DFT results

TlSe [P63/mmc], (10-10) surface, 17.9 Å film | PBE | near-Fermi-level density of states (DOS, window half-width ≈ 0.2 eV) 0.484 states/eV per atom
L10 FeNi [P4/mmm], (110)-oriented surface, t_film = 5.2 Å | PBE | near-Fermi-level density of states (DOS, window half-width ≈ 0.2 eV) 0.999 states/eV per atom | highest spin moment of any atom 2.992 μB
bismuth-I, (11-20)-oriented surface, t_film = 11.4 Å | PBEsol (remark: doubtful) | near-Fermi-level density of states (DOS, window half-width ≈ 0.2 eV) 0.124 states/eV per atom
manganese phosphide (MnP) [Pnma], (001)-oriented surface, t_film = 8.7 Å | r2SCAN | near-Fermi-level density of states (DOS, window half-width ≈ 0.2 eV) 0.664 states/eV per atom | spin polarisation near the Fermi level -9.56 % | highest spin moment of any atom 2.590 μB
PtNiGe [Pmmn], (100) surface, 5.6 Å film | r2SCAN | near-Fermi-level density of states (DOS, window half-width ≈ 0.2 eV) 0.539 states/eV per atom
gold dioxide (AuO2) [I4_1/amd] | r2SCAN | near-Fermi-level density of states (DOS, window half-width ≈ 0.2 eV) 0.313 states/eV per atom
zirconium tantalum carbide (ZrTa2C3) [I4/mmm] | PBEsol | near-Fermi-level density of states (DOS, window half-width ≈ 0.2 eV) 0.299 states/eV per atom
Ti-Cu-Al compound Ti3CuAl2 [P2/m], (001)-oriented surface, t_film = 20.4 Å | PBEsol | near-Fermi-level density of states (DOS, window half-width ≈ 0.2 eV) 1.049 states/eV per atom | spin polarisation near the Fermi level 1.69 % | highest spin moment of any atom 0.768 μB
NiCuAl [I4mm], (110) surface, 8.2 Å film | LDA | near-Fermi-level density of states (DOS, window half-width ≈ 0.2 eV) 0.468 states/eV per atom
Fe-Co-Ni compound Fe3Co2Ni [Cmmm], (010)-oriented surface, t_film = 5.8 Å | PBE | near-Fermi-level density of states (DOS, window half-width ≈ 0.2 eV) 1.086 states/eV per atom | spin polarisation near the Fermi level -68.25 % | highest spin moment of any atom 2.926 μB
ZrB2, (11-20) film, about 8 Å thick, with Ti for the outermost Zr | rev-vdW-DF2 | near-Fermi-level density of states (DOS, window half-width ≈ 0.2 eV) 0.482 states/eV per atom
CHf2N2Zr [Imm2], (010)-oriented surface, t_film = 6.9 Å | PBE | near-Fermi-level density of states (DOS, window half-width ≈ 0.2 eV) 0.285 states/eV per atom